r2SCAN meta-GGA gives interstitial H in InAl3As4 (P-43m) (an ordered alloy) a closest hydrogen–arsenic distance, charge state +1 of 1.54 angstrom and a closest hydrogen–aluminum distance, charge state -1 of 1.83 angstrom.